First-principles data

At the DFT-PBEsol level, a neutral zinc monovacancy in Ba3Au3Zn2 (Cmcm) shows a total magnetic moment change ΔM upon vacancy formation of 0.00 Bohr magnetons.
According to DFT-r2SCAN, a neutral oxygen monovacancy in KNdW2O8 (C2/m) (remark: 4f moments left out) has a total magnetic moment change ΔM upon vacancy formation of 0.00 Bohr magnetons.
At the DFT-r2SCAN level, a neutral nitrogen monovacancy in ordered In0.125Ga0.875N (F-43m) (remark: unsure) shows a total magnetic moment change ΔM upon vacancy formation of 0.00 Bohr magnetons.
According to DFT-r2SCAN, a neutral N vacancy in HfZr2N (Cmc21) has a total magnetic moment change ΔM upon vacancy formation of 0.00 Bohr magnetons.
According to DFT-HSE06, a neutral O vacancy in scheelite-type SrMoO4 (I41/a) has a total magnetic moment change ΔM upon vacancy formation of 0.00 Bohr magnetons.
At the DFT-r2SCAN level, a neutral niobium monovacancy in InNbO4 (C2/m) shows a total magnetic moment change ΔM upon vacancy formation of 1 Bohr magnetons.
At the DFT-r2SCAN level, a neutral selenium monovacancy in PtSe2 (R-3m) shows a total magnetic moment change ΔM upon vacancy formation of 0.00 Bohr magnetons.
At the DFT-r2SCAN level, a neutral sulfur monovacancy in ordered HgTe0.25S0.75 (Pmn2_1) shows a total magnetic moment change ΔM upon vacancy formation of 0.00 Bohr magnetons.
At the DFT-r2SCAN level, a neutral silver monovacancy in Ag4CdGe2S7 (Cc) shows a total magnetic moment change ΔM upon vacancy formation of 0.00 Bohr magnetons.
At the r2SCAN+U level, a neutral O vacancy in Li2Mn2O3 (R-3m) shows a total magnetic moment change ΔM upon vacancy formation of 0.00 Bohr magnetons.
According to r2SCANh, a neutral Te vacancy in Cs2CdTe2 (Ibam) has a total magnetic moment change ΔM upon vacancy formation of 0.00 Bohr magnetons.
At the r2SCAN+rVV10 level, a neutral selenium monovacancy in Rb2Hg3Se4 (Ibam) shows a total magnetic moment change ΔM upon vacancy formation of 0.00 Bohr magnetons.
At the DFT-r2SCAN level, a neutral nitrogen monovacancy in ordered Zr0.25Ti0.75N (R-3m) shows a total magnetic moment change ΔM upon vacancy formation of 0.00 Bohr magnetons.
According to DFT-r2SCAN, a neutral Hf vacancy in HfSnO4 (Cmmm) has a total magnetic moment change ΔM upon vacancy formation of 0.00 Bohr magnetons.
According to DFT-r2SCAN, a neutral aluminum monovacancy in Gd3AlO6 (Cmc2_1) has a total magnetic moment change ΔM upon vacancy formation of 1 Bohr magnetons.
At the DFT-r2SCAN level, a neutral O vacancy in Ca3(BO3)P (P63/mmc) shows a total magnetic moment change ΔM upon vacancy formation of 0.00 Bohr magnetons.
According to DFT-r2SCAN, a neutral La vacancy in La2HgO4 (C2/m) has a total magnetic moment change ΔM upon vacancy formation of 1 Bohr magnetons.
At the DFT-r2SCAN level, a neutral selenium monovacancy in Sc4AsSe4 (I4/m) shows a total magnetic moment change ΔM upon vacancy formation of 0.00 Bohr magnetons.
According to DFT-r2SCAN, a neutral zinc monovacancy in spinel ZnGa2O4 (Fd-3m) has a total magnetic moment change ΔM upon vacancy formation of 2 Bohr magnetons.
According to DFT-r2SCAN, a neutral nitrogen monovacancy in Zr4ON3 (Cmmm) has a total magnetic moment change ΔM upon vacancy formation of 0.00 Bohr magnetons.
At the DFT-r2SCAN level, a neutral Zn vacancy in CdZn4Te5 (P3m1) shows a total magnetic moment change ΔM upon vacancy formation of 0.00 Bohr magnetons.
At the r2SCAN+U level, a neutral oxygen monovacancy in double perovskite Ba2MnWO6 shows a total magnetic moment change ΔM upon vacancy formation of 2 Bohr magnetons.
At the DFT-r2SCAN level, a neutral N vacancy in AlTiN2 (R-3m) shows a total magnetic moment change ΔM upon vacancy formation of 0.00 Bohr magnetons.
At the r2SCAN+rVV10 level, a neutral Si vacancy in ZnSiF6 (R-3) shows a total magnetic moment change ΔM upon vacancy formation of 2 Bohr magnetons.